Calculated properties

gas-phase reaction Zn(OiPr)2 + NH3 → Zn(NH2)(OiPr) + iPrOH by ωB97M(2)//PBE0-D3(BJ) (remark: not checked against measurements) -> ΔH_rxn at 298 K 20.3 kJ/mol
isolated neutral H–Sb diatomic system, most stable electronic state found, plus sign indicates excess positive charge on the Sb side by scalar-relativistic r²SCAN -> dipole moment at a separation of 0.6 Å -0.78 D, dipole moment at a separation of 0.7 Å -1.07 D, dipole moment at a separation of 0.8 Å -1.23 D, dipole moment at a separation of 0.9 Å -1.24 D, dipole moment at a separation of 1 Å -1.15 D, dipole moment at a separation of 1.1 Å -1.01 D
Ni(CH3CH(CH3)NC(CH2)NCH(CH3)CH3)(iPr-amd) adsorbed on Ni/Si-terminated NiSi(111), iPr-amd: N,N'-diisopropylacetamidinate by optB88-vdW//rev-vdW-DF2 (remark: the same calculation in rev-vdW-DF2 missed its lab check; some starts fell apart, so it may be short-lived) -> ΔE_form (ref. Ni(s), CH₄(g), NH₃(g), H₂(g)) 10.38 eV
aqueous [SnF(OH)2]⁻, trigonal pyramidal, singlet by ωB97M-V/SMD//B3LYP-D4 with no outer waters -> WBO(Sn–F) 0.43, bond order between tin and coordinated OH⁻ from Wiberg analysis 0.59
a-InGaZnO₄ (low density, 4.75 g/cc), O atom (of a hydroxyl; neighbours In at 2.20 Å (which has 4 O), In at 2.25 Å (5 O), In at 2.34 Å (6 O); H at 0.972 Å; 0.97 Å from the defect) at interstitial H (charge +1; as a hydroxyl; nearest metals In at 2.5 Å, In at 2.6 Å, In at 2.7 Å, Zn at 2.9 Å and Ga at 3.2 Å) by r2SCAN meta-GGA (remark: such values missed their lab check; a learned potential made the glass) -> ¹⁷O quadrupole coupling constant (C_Q) -6.22 MHz, electric field gradient asymmetry parameter 0.51
W at the Σ11 (332)[1-10] symmetric tilt grain boundary in bcc Mo, substituting for Mo 1.9 Å from the boundary plane, one solute atom per 0.93 nm² by r2SCAN meta-GGA (remark: this method missed its lab check) -> E_seg relative to a substitutional site in bulk Mo (negative if bound) 0.07 eV
amorphous ternary oxide containing indium and gallium in a mole ratio of 2 to 1, O atom (bonded to 3 In and 1 Ga; 2.87 Å from the defect) at an O vacancy (charge +2; the missing O was bonded to 3 In and 1 Ga; nearest metals Ga at 2.1 Å, In at 2.2 Å, In at 2.6 Å, In at 2.6 Å and Ga at 3.3 Å) by r2SCAN meta-GGA (remark: such values missed their lab check; a learned potential made the glass) -> ¹⁷O quadrupole coupling constant (C_Q) -1.54 MHz, electric field gradient asymmetry parameter 0.50
the gas-phase dissociative electron attachment e⁻ + Zr(OH)4 → Zr(OH)3⁻ + OH by ωB97M-V//ωB97X-D3(BJ) (remark: not checked against measurements) -> thermochemical threshold at 0 K 5.16 eV
tetragonal polymorph of ZrO₂ (P42/nmc), lattice-matched to the polar phase's (111) plane under 0% biaxial strain, in its own preferred orientation by energy by r²SCAN+rVV10 -> mean q_B(Zr) 2.70 e, mean q_B(O) -1.35 e
bare Si0.5Ge0.5(100), with buckled dimers (p(2×2)), reaction PH2(tBu) → PH2* + tBu* (PH2(tBu) = (tert-butyl)phosphine), 1.22 nm² cell, gas at 10 Pa by transition-state theory on optB88-vdW//r²SCAN+rVV10 (remark: r2SCAN+rVV10 missed its lab check on sticking probabilities; a by-product's leaving isn't counted; a lower path may exist; one random arrangement of the alloy; with estimated vibrations) -> lg(r_net / s⁻¹) per site, competing pathways excluded, T = 150 °C -16.4, lg(r_net / s⁻¹) per site, competing pathways excluded, T = 250 °C -10.9, lg(r_net / s⁻¹) per site, competing pathways excluded, T = 350 °C -8.0, lg(r_net / s⁻¹) per site, competing pathways excluded, T = 450 °C -6.9
amorphous In-Ga-Zn oxide (In:Ga:Zn = 5:1:3), O atom (bonded to 2 In, 1 Ga and 1 Zn; 3.76 Å from the defect) at interstitial H (charge -1; as H on metal; nearest metals In at 1.8 Å, Zn at 1.9 Å, In at 2.3 Å, Ga at 2.5 Å and Zn at 3.4 Å) by HSE06 on r²SCAN geometries (remark: such values missed their lab check; a learned potential made the glass; usually not the lowest form at this charge) -> ¹⁷O quadrupole coupling constant (C_Q) 1.65 MHz
a 3-atom Rh cluster on β-Si3N4(10-10) with 4.5 NH2 and 4.5 NH per nm², lowest flat-lying form by r²SCAN+rVV10 (remark: may include a change of the surface itself; the flat form isn't level) -> d_min(Rh-Rh) in the cluster 2.37 Å, shortest distance to a surface N atom 2.12 Å, total Bader charge of the cluster -0.35 e, net spin magnetization of the cluster by Hirshfeld partitioning 2.8 μ_B, binding energy of the cluster to the surface, relative to the free cluster in the same frozen geometry (positive if bound) 3.33 eV
amorphous SiO₂ film surface with an areal OH density of 4.1/nm², reaction O-H* + HfCl4 → O-HfCl3* + HCl at a full inhibitor layer of bis(dimethylamino)dimethylsilane (bound by SiMe2(NMe2)2 + H* → SiC4H12N* + C2H7N; 2.1 per nm²), 1.45 nm² slab cell, gas phase at 10 Pa by transition-state theory on optB88-vdW//r²SCAN+rVV10 (remark: not checked against measurements; from a constrained structure, not a true saddle; one patch of a glass that a learned potential made; the slab has a lower form; the top may be a constrained point on the way into the layer; with estimated vibrations) -> activation energy of the reaction from the adsorbed state, from the local Arrhenius slope at 250 °C 0.51 eV, log10 of the rate constant from the adsorbed state in s⁻¹ at 250 °C 8.2, log10(k_rev/s⁻¹) at 250 °C 9.8, decadic logarithm of the reaction probability per incident molecule at 250 °C -0.4
one Re atom adsorbed on Si(111) with each topmost Si atom capped by a single H, including reactions with the surface by rev-vdW-DF2 (remark: the same calculation in r2SCAN+rVV10 missed its lab check; it reacts with the surface, and a lower structure may well be missing) -> adatom binding energy E_b, free-atom reference (positive = bound) 4.63 eV
Cu(111) (clean surface), O atom (bonded to Mo) of intact adsorbed MoOCl4, surface coverage 1.14 nm⁻² by PBEsol ΔSCF on r²SCAN+rVV10 geometries (remark: not checked against measurements; at best metastable, as a reacted form is lower; a charge-transfer final state, so the main line may lie higher) -> ΔBE(O 1s) vs. O bonded to Mo in MoOCl₄(g) (adsorbate-free surface work function Φ added) -3.14 eV
the reaction CHCHO* → C2H2* + O* on Rh(111) by r²SCAN+rVV10//rev-vdW-DF2 (remark: not checked against measurements; the slab's lower magnetic state isn't used) -> surface reaction energy ΔE, each adsorbate in its own cell -0.38 eV
Ge•(Si₂Ge) dangling bond near the relaxed Si₀.₅Ge₀.₅(001)/SiO₂ boundary, located in Si₀.₅Ge₀.₅, interface 1 at a distance of 0.9 Å by HISS (remark: one site in one model; the same calculation in HSE06 failed its lab check on Si and SiC) -> E_t − E_v (0/-1), Si₀.₅Ge₀.₅ 0.60 eV
isolated neutral Al–Te diatomic system, state: lowest found, energy reference: free atoms by scalar-relativistic CCSD(T) (remark: not checked against measurements) -> pair potential V(r) at r = 2 Å -1.436 eV, pair potential V(r) at r = 2.2 Å -2.728 eV
wurtzite AlN [P63mc], Ti on Al's site, in its lowest form at each charge by HSE06 hybrid DFT (remark: not checked against measurements) -> relaxation volume for q = +1, E_F at the VBM 2.7 Å³, relaxation volume ΔV_rel of the +1 charge state, Fermi energy at the conduction band edge 9.7 Å³, ∂E^f/∂ε_biax, (001) plane, tensile ε > 0, q = +1, E_F = VBM 16 meV/%, strain coefficient of the formation energy for uniaxial stress along [100], tension positive, charge state q = +1, E_F = VBM 6 meV/%
gas-phase reaction e + GeH₂(PH₃) → PH₃⁺ + GeH₂ + 2e by ωB97M-V//ωB97X-D3(BJ) (remark: not checked against measurements) -> thermochemical threshold at 0 K 10.60 eV
Si-O bond breaking by HF₂⁻(aq) in SiO₂ modeled as a Si(OH)₃-OSi(OH)₃ cluster, explicit solvation by 4 further H2O, 1 mol dm⁻³ etchant, by an associative mechanism by ωB97M-V/C-PCM//B3LYP-D4 (remark: this method missed its lab check) -> ΔG(separated reactants → reactant complex) at 25 °C -12.2 kJ/mol, G_rel of the 1st TS (forming Si–F bond, 25 °C, zero at separated reactants) 31.6 kJ/mol, G_rel of the intermediate (adduct, 25 °C, separated reactants as reference) 9.7 kJ/mol, ΔG(separated reactants → TS2) for Si–O bond cleavage with transfer of hydrogen at 25 °C 24.8 kJ/mol, relative Gibbs energy of the post-reaction complex (25 °C, separated reactants as zero) -10.4 kJ/mol
V_O near the a-Al₂O₃/a-InGaZnO₄ interface, depth 3.8 Å in a-InGaZnO₄ from interface 1, site with 3 Ga bonds, Fermi level at the a-InGaZnO₄ valence-band maximum, referenced to O₂ molecules by HISS (remark: one site in one model; a nearby site is lower; a lower state of another sort isn't counted; not converged with the cell's size; a lower structure may be missing; not checked against measurements) -> ΔH_f (q = +2) -2.23 eV
reactant complex of the gas-phase ligand exchange SiH(N(CH3)2)3 + Al(CH3)3 → Si(CH3)(N(CH3)2)3 + AlH(CH3)2, spin singlet by ωB97X-D3(BJ) -> r(Si–H) of the scissile bond 1.48 Å, Mayer bond order of the reaction's scissile Si–H bond 1.00, r(Al–C) of the scissile bond 1.98 Å, Mayer bond order of the reaction's scissile Al–C bond 1.02, d(Si–C) for the bond formed by the reaction 3.33 Å, MBO of the Si–C bond that forms in the reaction 0.07
a-InGaZnO (In:Ga:Zn = 1:3:2), O atom (bonded to 1 In and 2 Ga; 3.21 Å from the defect) at an O vacancy holding one H (charge -1; as H on metal; the missing O was bonded to 2 Ga and 1 Zn; nearest metals Zn at 1.9 Å, Ga at 2.0 Å, Ga at 2.7 Å, Ga at 3.2 Å and In at 3.4 Å) by HSE06 on r²SCAN geometries (remark: such values missed their lab check; a learned potential made the glass; metals trap two of the electrons, and in HSE06 such forms are almost never as stable as charge +1) -> ¹⁷O quadrupole coupling constant (C_Q) 5.35 MHz
polar orthorhombic (Pca21) HfO2 with La on 6.25% of the cation sites and compensating vacancies on 1.56% of the O sites, (001) film at -1% biaxial strain, one quasi-random Hf30La2O63 cell, single domain, axis 1 the long one and 3 along the polarization as counted from fluorite by GGA-PBEsol (remark: not checked against measurements) -> clamped-film piezoelectric coefficient d33,f along the film normal -3.08 pm/V
aqueous silicon–silicon bond oxidation in the SiH₂(OH)–SiH₂SiH₃ cluster model of Si with peracetic acid as the oxidizer, explicit solvation by 3 extra waters, 1 molar etchant, oxidation in more than one elementary step by LC-ωPBE-D3(BJ)/SMD//B3LYP-D4 (remark: this method missed its lab check; the change with temperature is unreliable) -> log10 of the per-bond transition state theory rate in s⁻¹ at 80 °C in 1 M etchant -4.1
antipolar orthorhombic (Pbca) HfO₂ doped with 9.38 cat.% Ni, charge-compensated by oxygen vacancies on 4.69% of the O sites, cell and ions relaxed to zero stress, single Hf₂₉Ni₃O₆₁ SQS cell by r²SCAN+rVV10 (remark: an electronic state is unsure) -> cell volume normalized per cation site 32.72 Å³, total spin magnetic moment per cell, from a ferromagnetic starting configuration 6 μ_B
amorphous SiOCN with 11 at.% H (Si₄₀O₄₀N₁₈C₁₀H₁₄ model), one HF molecule, at one cell's bottleneck, in a ring of 12 Si, 1 C, 5 N and 6 O atoms, centred 2.33 Å from the nearest atom of the undisturbed glass, closest contact H to H 1.78 Å by rev-vdW-DF2 on r²SCAN+rVV10 geometries (remark: not checked against measurements; the glass is a bond-switching model; for the intact gas, which may also react with the glass; one of the path's saddles is unconfirmed, so the barrier may be too low) -> bottleneck energy of the easiest permeation path through the glass, relative to the permeant in vacuum -0.10 eV, percolation barrier for diffusion through the glass, measured from the deepest site 0.64 eV
NiAl(110) + 17.3 Br/nm² (adsorbed on the bare surface), surface area of 0.92 nm² per cell by r²SCAN+rVV10 (remark: a rebuilt layer, which a real surface needn't reach; this method missed its lab check on level shifts) -> work function Φ 5.27 eV, modification-induced work function change, ΔΦ 0.40 eV
isolated neutral C–I diatomic system, state: lowest found, energy reference: free atoms by scalar-relativistic ωB97M-V (remark: not checked against measurements) -> pair potential V(r) at r = 1.8 Å -2.257 eV, pair potential V(r) at r = 2 Å -2.820 eV
*SiH₃SiHSiH₃ → *SiH₃SiH + *SiH₃ on the Si-terminated (111) facet of CoSi₂ by rev-vdW-DF2 (remark: the saddle has no imaginary mode on a rigid slab) -> stretched Si–Si distance of the dissociating bond in the transition state 3.23 Å, q_Bader(ads) at the TS 0.01 e, ZPVE correction to the forward barrier height 0.00 eV
I(ads) on MoSi₂(112) (tetragonal, Si termination, Si precoverage 7.3 nm⁻²), in-plane cell area 1.24 nm² by rev-vdW-DF2 (remark: this method missed its lab check on clean surfaces; the surface itself rearranges; the layer rearranges into a lower form than its reference; the search may have missed a lower arrangement of the layer) -> E_ad (negative = bound) -2.59 eV, change in E_ads with respect to the pristine surface (positive = less strongly bound) 0.12 eV